{"formula": "Rh3PtAl4", "sg": "P4/mmm", "case": "(110) surface, 8.3 Å film", "xc": "r²SCAN+SOC", "electron work function [eV]": 4.86}
{"formula": "NbCo2Cu", "sg": "#225", "case": "(110) surface, film 8.2 angstroms in thickness", "xc": "vdW-DF2", "electron work function [eV]": 4.40}